Simulation summary

InGaAl4As6 (space group Cm) / HSE06 / formation enthalpy: -0.55 eV per atom
As3BiS6 (space group P21/m, No. 11) / N12 (remark: doubtful: it includes the strain energy of another functional's geometry) / formation enthalpy: -0.11 eV per atom